Calculated properties

With r2SCAN+SOC, we obtain for orthorhombic Sc₂AlSi₂ [Immm, #71] a volume of 17.5 Å³/atom.

With PBEsol, we obtain for orthorhombic Nb₂W₂CN₂ [Imm2, #44] a volume of 11.4 Å³/atom.